Calculated properties

Within r2SCAN+rVV10, the (001) surface of Rh2SnAs [P21] is found to have a surface energy per unit area of 0.9 J/m^2.